Calculated properties

Nb2Au (space group P4/nmm, #129); HSE06; calculated band gap 0.00 eV
SnGeCO6 (space group P312, #149); HSE06; frequency of the lowest Γ-point optical mode (negative values denote imaginary frequencies) -517.1 cm^-1
rock-salt calcia, applied [110]–[001] shear of +5.4%; r²SCAN+D4; static dielectric constant κ 14.0 [measured: unstrained CaO (Fm-3m): static permittivity 11.8 (ceramic, at 1 MHz)]
Ba2ZrSnN4 (space group I-4, #82); optB88-vdW; C33 68.42 GPa; C44 37.98 GPa; polycrystalline Poisson's ratio ν (Hill average) 0.339; aggregate compressional wave velocity V_P 4.527 km s⁻¹; transverse elastic wave velocity in the polycrystal 2.234 km s⁻¹; Θ_D (elastic) 275.8 K
ZrTiVS6 (space group Cm, #8), in the unit cell of ZrTiSnS6; rVV10; magnetic moment 0.11 μB/atom
Ba3Zr2SnO9 (space group P-3m1, #164); GGA-PBEsol; frequency of the lowest Γ-point optical mode (negative values denote imaginary frequencies) 87.85 cm^-1; mean electronic dielectric constant ε_∞ 4.769; isotropic average of the lattice thermal conductivity tensor at 300 K 4.599 W m-1 K-1; κ_L (⊥ c, 300 K) 4.604 W m-1 K-1; κ_ph ∥ c at 300 K 4.591 W m-1 K-1; orientation-averaged phonon thermal conductivity at 300 K for isotopically pure material 4.620 W m-1 K-1
KAcSnPbSe4 (space group I-4m2, #119); HSE06; calculated band gap 0.83 eV
ordered NiAl1.5In0.5 (space group Pn-3m, #224); HSE06; volume 16.1 Å3/atom